compound  space group  case  theory  D(E) averaged from about 0.2 eV below to about 0.2 eV above E$_{F}$ [states/eV per atom]  Fermi velocity averaged over the Fermi surface [10⁵ m/s]  E(ε) − E(0) [meV/atom]  average in-plane stress (tensile positive) [GPa]
HfTiN2  P4/mmm  +3% biaxial strain in the (001) plane, other dimensions held  DFT (PBEsol)  0.430  7.094  37.45  18.04